Calculated properties

At the r2SCAN+D3(BJ) level, C5H3Cl2HgI2P (C2/c) shows an avg. NN distance at the P site (2 neighbors) of 1.718 Å.